vdW-DF-cx predicts that Zr3Ti2Pt [Cmmm] has an electronic density of states near the Fermi level (within about 0.4 eV) of 1.218 states/eV per atom.
mTASK gives the (112̄0) facet of Au₂SbTe [R3̄m] (6.1 Å slab) an electronic density of states near the Fermi level (within about 0.2 eV) of 0.388 states/eV per atom.
optB88-vdW gives ordered Sn₀.₅Ge₀.₅ [Cm] (remark: doubtful: it includes the strain energy of another functional's geometry) a formation energy of 0.05 eV per atom.
HSE12s predicts that the (110) facet of CoCuNi₂ [P4/mmm] (7.0 Å slab) (remark: doubtful: the run may have ended in a false, metastable or unconverged electronic or spin state) has a work function Φ of 4.01 eV.
MS0 gives Cu substituting for Ga in LaGaGe [P3m1] (1 in 8) (remark: doubtful: it includes the strain energy of another functional's geometry) a substitution energy of 0.04 eV.
PET-OMat-S (machine-learned potential) gives the (001) facet of Br₄I₂K₂Ti [C2/m] (12.5 Å slab) a surface formation energy of 0.03 J/m^2.
DFT-HSE06 gives the (100) facet of Sb₂SrZn [I4/mmm] (8.7 Å slab) (remark: doubtful: it includes the strain energy of another functional's geometry) a surface formation energy of 0.48 J/m^2.
MS1 gives Se₄Te₂Zr₃ [C2/m] (remark: doubtful: it includes the strain energy of another functional's geometry) a formation energy of -1.24 eV per atom.
MS0 predicts that the (110) facet of AlAu₂Ti [P4/mmm] (6.5 Å slab) has a maximum spin magnetic moment on a single atom of 1.128 Bohr magnetons.
DFT-r2SCAN gives the (112̄0) facet of Au₅In₂Sb₂ [P3̄m1] (4.1 Å slab) a surface formation energy of 0.54 J/m^2.
DFT-PBEsol predicts that FeGa₄ [Im3̄m] has an electronic density of states near the Fermi level (within about 0.4 eV) of 0.529 states/eV per atom, a spin polarisation of the electronic states near the Fermi level of 17.48 % and a maximum spin magnetic moment on a single atom of 1.346 Bohr magnetons.
DFT (LDA) gives Pt substituting for Pd in PdCu2Sn2 [P-6m2] (1 in 6) (remark: doubtful: it includes the strain energy of another functional's geometry) a substitution energy of 0.13 eV.
WC gives the (001) facet of powellite (calcium molybdate) (8.5 Å slab) an ionisation energy of 7.39 eV.
HSE12s predicts that Cd_Mg in CaMg₄Sn₃ [P4/mmm] (12.5% Cd substitution) has an electronic density of states near the Fermi level (within about 0.4 eV) of 0.184 states/eV per atom.
vdW-DF3-opt2 predicts that the (10-10) surface of Y2ZrN3 [P-3m1] (5.8 Å film) (remark: doubtful: it includes the strain energy of another functional's geometry) has a surface formation energy of 2.44 J/m^2.
MACE-MPA-0 (machine-learned potential) gives the (110) facet of BaSr₂Zn [P4/mmm] (8.4 Å slab) a surface formation energy of 0.34 J/m^2.
r²SCAN+D3(BJ)+SOC gives v_Si⁰ in Al₃RhSc₂Si₂Y [Amm2] (36-atom supercell) an electronic density of states near the Fermi level (within about 0.4 eV) of 0.363 states/eV per atom.
DFT-r2SCAN gives Fe_Co (site 1 of 2) in Co₆NbW [P6̄m2] (1-in-18 replacement) an electronic density of states near the Fermi level (within about 0.4 eV) of 0.831 states/eV per atom.
DFT-PBEsol gives Cu_Zn in CaMgYZn [F4̄3m] (1-in-8 replacement) a substitution energy of 0.61 eV.
DFT-PBEsol predicts that the (110) surface of ScAg8 [I4/mmm] (12.2 Å film) has a work function Φ of 4.25 eV.
DFT-r2SCAN predicts that v_Mg⁰ (13-fold site) in Mg₂RhZr [P4mm] (relative to the pure elements, supercell of 32 atoms) has an E_f of 1.78 eV.
DFT-PBEsol gives Ta_Nb (site 3 of 6) in Nb₃S₅ [P1] (1-in-12 replacement) a substitution energy of 0.14 eV.
PBEsol+DMFT predicts that AuCrSe₄ [P2/m] has a largest paramagnetic-state d-shell local moment at long times of 3.242 Bohr magnetons and a highest instantaneous on-site magnetic moment of the d electrons of 3.459 Bohr magnetons.
TM gives Pd_Sc⁰ in PdPtSc₂ [Fm3̄m] (32-atom supercell) an electronic density of states near the Fermi level (within about 0.4 eV) of 0.600 states/eV per atom.